Simulation summary

With GGA-PBEsol, we obtain for Mg4Hg2SSe5 (Cm, monoclinic) a direction-averaged hole mass mh (harmonic mean) of 0.404 m_e.